Calculated properties

## Mo2Pd3Au3 (space group Pmmn), 2 + 2 superlattice
PBEsol results
mean distance from Pd to its 12 nearest neighbours: 2.765 Å